- OsGaAl (space group P4/nmm): r2SCAN+rVV10 heat of formation -0.41 eV/atom
- LiBi$_{2}$TaO$_{6}$ (space group R3): DFT (r2SCAN) heat of formation -2.07 eV/atom
- ScAuSi (space group P-6m2): DFT (r2SCAN) heat of formation -0.80 eV/atom
- vacancy-ordered double perovskite Cs$_{2}$HfBr$_{6}$: DFT (r2SCAN) heat of formation -1.93 eV/atom [expt.: formation enthalpy -1793 kJ/mol, or -2.065 eV/atom (298 K)]
- MgNiGe$_{2}$ (space group Pbam): DFT (r2SCAN) heat of formation -0.14 eV/atom
- NaBaScH$_{6}$ (space group F-43m): DFT (r2SCAN) heat of formation -0.36 eV/atom
- Sr2CaAg2O5 (space group Immm): r2SCAN+rVV10 heat of formation -1.96 eV/atom
- La$_{2}$MgZrO$_{6}$ (space group P2$_{1}$/c): DFT (PBEsol) heat of formation -3.37 eV/atom
- Ra$_{3}$BaI$_{8}$ (space group Pm-3m): r2SCAN+rVV10 heat of formation -2.04 eV/atom
- La$_{2}$ZnNiO$_{6}$ (space group R-3): DFT (r2SCAN) heat of formation -2.55 eV/atom
- D019 MgCd$_{3}$ (space group P6$_{3}$/mmc): DFT (r2SCAN) heat of formation -0.06 eV/atom [expt.: formation enthalpy -20.8 kJ/mol for MgCd3, or -0.0538 eV/atom (298 K)]
- Cs$_{2}$O$_{2}$ (space group Immm): DFT (r2SCAN) heat of formation -1.14 eV/atom [expt.: formation enthalpy -497.87 kJ/mol (298.15 K)]